Calculated properties

transition-state theory on r2SCAN+rVV10 with RPBE's prefactor run on individual Y atom on the (100) surface of Fe (remark: this method missed its lab check on barriers; only a scale, as the barrier is under 3 kT) finished: hopping rate per path in the easiest direction at 400 °C = 1.2e+11 s⁻¹
transition-state theory on PBEsol with r2SCAN+rVV10's prefactor run on individual Sn atom on an uncovered AlN(10-10) substrate (remark: the same calculation in r2SCAN+rVV10 missed its lab check on barriers; assumes that the spin changes freely along the path) finished: hopping rate per path in the easiest direction at 25 °C = 1.4e+07 s⁻¹, hopping rate per path in the easiest direction at 100 °C = 1.7e+08 s⁻¹, hopping rate per path in the easiest direction at 250 °C = 2.9e+09 s⁻¹, hopping rate per path in the easiest direction at 400 °C = 1.4e+10 s⁻¹
transition-state theory on PBEsol with r2SCAN+rVV10's prefactor run on isolated W adatom on Ta(110) with 25% Zr in the top layer (remark: not checked against measurements; the added element's arrangement is assumed) finished: hopping rate per path in the easiest direction at 25 °C = 2.3e-15 s⁻¹, hopping rate per path in the easiest direction at 100 °C = 6.6e-10 s⁻¹, hopping rate per path in the easiest direction at 250 °C = 0.0011 s⁻¹, hopping rate per path in the easiest direction at 400 °C = 3.0 s⁻¹
transition-state theory on RPBE with PBEsol's prefactor run on individual Mg atom on the (0001) surface of Ti (remark: the same calculation in r2SCAN+rVV10 missed its lab check on barriers; only a scale, as the barrier is under 3 kT) finished: hopping rate per path in the easiest direction at 25 °C = 7.7e+10 s⁻¹, hopping rate per path in the easiest direction at 100 °C = 1.2e+11 s⁻¹, hopping rate per path in the easiest direction at 250 °C = 2.1e+11 s⁻¹, hopping rate per path in the easiest direction at 400 °C = 2.9e+11 s⁻¹
transition-state theory on PBEsol with r2SCAN+rVV10's prefactor run on individual Os atom on the (100) surface of Ir (remark: the same calculation in r2SCAN+rVV10 missed its lab check on barriers) finished: hopping rate per path in the easiest direction at 25 °C = 1.1e-12 s⁻¹, hopping rate per path in the easiest direction at 100 °C = 8.3e-08 s⁻¹, hopping rate per path in the easiest direction at 250 °C = 0.030 s⁻¹, hopping rate per path in the easiest direction at 400 °C = 37 s⁻¹
transition-state theory on RPBE with r2SCAN+rVV10's prefactor run on individual Co adatom on Cu(100) in the presence of 0.25 ML of coadsorbed S (remark: not checked against measurements; the added element's arrangement is assumed) finished: hopping rate per path in the easiest direction at 25 °C = 5e-05 s⁻¹, hopping rate per path in the easiest direction at 100 °C = 0.14 s⁻¹, hopping rate per path in the easiest direction at 250 °C = 1100 s⁻¹, hopping rate per path in the easiest direction at 400 °C = 160000 s⁻¹
transition-state theory on r2SCAN+rVV10 run on isolated Ir_ad on Au(111) (biaxial tension, ε = 1.5%) (remark: not checked against measurements; functionals disagree on its spin; only a scale, as the barrier is under 3 kT) finished: hopping rate per path in the easiest direction at 250 °C = 1.8e+11 s⁻¹, hopping rate per path in the easiest direction at 400 °C = 3.2e+11 s⁻¹
transition-state theory on PBEsol with r2SCAN+rVV10's prefactor run on a single Pt adatom on bare wurtzite ZnO(10-10) (remark: the same calculation in r2SCAN+rVV10 missed its lab check on barriers; the adatom is metastable, as it's lower once it enters or rearranges the surface) finished: hopping rate per path in the easiest direction at 25 °C = 9.3e+06 s⁻¹, hopping rate per path in the easiest direction at 100 °C = 9.4e+07 s⁻¹, hopping rate per path in the easiest direction at 250 °C = 1.3e+09 s⁻¹, hopping rate per path in the easiest direction at 400 °C = 5.6e+09 s⁻¹
transition-state theory on HSE06//r2SCAN+rVV10 with r2SCAN+rVV10's prefactor run on individual S atom on an uncovered InAs(110) substrate (remark: the same calculation in r2SCAN+rVV10 missed its lab check on barriers) finished: hopping rate per path in the easiest direction at 25 °C = 0.32 s⁻¹, hopping rate per path in the easiest direction at 100 °C = 160 s⁻¹, hopping rate per path in the easiest direction at 250 °C = 190000 s⁻¹, hopping rate per path in the easiest direction at 400 °C = 9.4e+06 s⁻¹
transition-state theory on RPBE with PBEsol's prefactor run on individual Y atom on the (111) surface of Pd (remark: the same calculation in r2SCAN+rVV10 missed its lab check on barriers; the slab's magnetism may be an artefact) finished: hopping rate per path in the easiest direction at 25 °C = 5.3e+10 s⁻¹
transition-state theory on PBEsol with r2SCAN+rVV10's prefactor run on individual Bi atom on an uncovered GaAs(110) substrate (remark: the same calculation in r2SCAN+rVV10 missed its lab check on barriers) finished: hopping rate per path in the easiest direction at 25 °C = 1.9e+07 s⁻¹, hopping rate per path in the easiest direction at 100 °C = 1.9e+08 s⁻¹, hopping rate per path in the easiest direction at 250 °C = 2.4e+09 s⁻¹, hopping rate per path in the easiest direction at 400 °C = 1e+10 s⁻¹
transition-state theory on HSE06//r2SCAN+rVV10 with r2SCAN+rVV10's prefactor run on single Ge atom adsorbed on monolayer MoTe₂ (remark: the same calculation in r2SCAN+rVV10 missed its lab check on barriers; functionals disagree on its spin) finished: hopping rate per path in the easiest direction at 25 °C = 4.7e+09 s⁻¹, hopping rate per path in the easiest direction at 100 °C = 1.1e+10 s⁻¹
transition-state theory on r2SCAN+rVV10 run on individual In atom on the (0001) surface of Zn (remark: this method missed its lab check on barriers; only a scale, as the barrier is under 3 kT) finished: hopping rate per path in the easiest direction at 25 °C = 4.6e+11 s⁻¹, hopping rate per path in the easiest direction at 100 °C = 5.1e+11 s⁻¹, hopping rate per path in the easiest direction at 250 °C = 5.7e+11 s⁻¹, hopping rate per path in the easiest direction at 400 °C = 6.1e+11 s⁻¹
transition-state theory on r2SCAN+rVV10 run on a single Mn adatom on Si(111), with one F on each top Si atom (remark: this method missed its lab check on barriers; functionals disagree on its spin; an idealized termination; only a scale, as the barrier is under 3 kT) finished: hopping rate per path in the easiest direction at 400 °C = 1.1e+11 s⁻¹
transition-state theory on r2SCAN+rVV10 run on a single Ga adatom on TiN(111), with a full layer of NH in the places of the next N (remark: this method missed its lab check on barriers; an idealized termination; the prefactor is assumed, and may be tenfold off) finished: hopping rate per path in the easiest direction at 25 °C = 1.7e+06 s⁻¹, hopping rate per path in the easiest direction at 100 °C = 4.5e+07 s⁻¹, hopping rate per path in the easiest direction at 250 °C = 2e+09 s⁻¹, hopping rate per path in the easiest direction at 400 °C = 1.7e+10 s⁻¹
transition-state theory on RPBE with r2SCAN+rVV10's prefactor run on individual Bi atom on the (0001) surface of Re (remark: the same calculation in r2SCAN+rVV10 missed its lab check on barriers) finished: hopping rate per path in the easiest direction at 25 °C = 1.6e+10 s⁻¹, hopping rate per path in the easiest direction at 100 °C = 3.6e+10 s⁻¹
transition-state theory on r2SCAN+rVV10 run on one Ni adatom on graphene stretched biaxially by 3% (remark: this method missed its lab check on barriers) finished: hopping rate per path in the easiest direction at 25 °C = 9.1e+06 s⁻¹, hopping rate per path in the easiest direction at 100 °C = 1.2e+08 s⁻¹, hopping rate per path in the easiest direction at 250 °C = 2.5e+09 s⁻¹, hopping rate per path in the easiest direction at 400 °C = 1.3e+10 s⁻¹
transition-state theory on r2SCAN+rVV10 run on single Bi atom adsorbed on monolayer WSe₂ (remark: this method missed its lab check on barriers; only a scale, as the barrier is under 3 kT) finished: hopping rate per path in the easiest direction at 25 °C = 1.6e+11 s⁻¹, hopping rate per path in the easiest direction at 100 °C = 1.8e+11 s⁻¹, hopping rate per path in the easiest direction at 250 °C = 2.1e+11 s⁻¹, hopping rate per path in the easiest direction at 400 °C = 2.3e+11 s⁻¹
transition-state theory on PBEsol with r2SCAN+rVV10's prefactor run on a single F adatom on bare InP(110) (remark: the same calculation in r2SCAN+rVV10 missed its lab check on barriers; the prefactor is assumed, and may be tenfold off) finished: hopping rate per path in the easiest direction at 25 °C = 2.6e+08 s⁻¹, hopping rate per path in the easiest direction at 100 °C = 1.7e+09 s⁻¹, hopping rate per path in the easiest direction at 250 °C = 1.5e+10 s⁻¹, hopping rate per path in the easiest direction at 400 °C = 4.9e+10 s⁻¹
transition-state theory on PBEsol with r2SCAN+rVV10's prefactor run on a single Pt adatom on Nb(110) (remark: the same calculation in r2SCAN+rVV10 missed its lab check on barriers) finished: hopping rate per path in the easiest direction at 25 °C = 200 s⁻¹, hopping rate per path in the easiest direction at 100 °C = 18000 s⁻¹, hopping rate per path in the easiest direction at 250 °C = 3e+06 s⁻¹, hopping rate per path in the easiest direction at 400 °C = 5.2e+07 s⁻¹
transition-state theory on r2SCAN+rVV10 with PBEsol's prefactor run on individual Cr atom on the (10-10) surface of Ru (remark: this method missed its lab check on barriers; the slab's magnetism may be an artefact; only a scale, as the barrier is under 3 kT) finished: hopping rate per path in the easiest direction at 400 °C = 2.9e+11 s⁻¹
transition-state theory on r2SCAN+rVV10 run on a single Mn adatom on bare MgO(100) (remark: this method missed its lab check on barriers) finished: hopping rate per path in the easiest direction at 25 °C = 2900 s⁻¹, hopping rate per path in the easiest direction at 100 °C = 180000 s⁻¹, hopping rate per path in the easiest direction at 250 °C = 2e+07 s⁻¹, hopping rate per path in the easiest direction at 400 °C = 2.7e+08 s⁻¹
transition-state theory on RPBE with r2SCAN+rVV10's prefactor run on individual In atom on the (100) surface of Ag (remark: the same calculation in r2SCAN+rVV10 missed its lab check on barriers) finished: hopping rate per path in the easiest direction at 25 °C = 4e+08 s⁻¹, hopping rate per path in the easiest direction at 100 °C = 2.3e+09 s⁻¹, hopping rate per path in the easiest direction at 250 °C = 1.6e+10 s⁻¹, hopping rate per path in the easiest direction at 400 °C = 4.9e+10 s⁻¹
transition-state theory on r2SCAN+rVV10 run on a single Ag adatom on monolayer MoSe2 (remark: this method missed its lab check on barriers; only a scale, as the barrier is under 3 kT) finished: hopping rate per path in the easiest direction at 25 °C = 4.8e+10 s⁻¹, hopping rate per path in the easiest direction at 100 °C = 8.7e+10 s⁻¹, hopping rate per path in the easiest direction at 250 °C = 1.7e+11 s⁻¹, hopping rate per path in the easiest direction at 400 °C = 2.5e+11 s⁻¹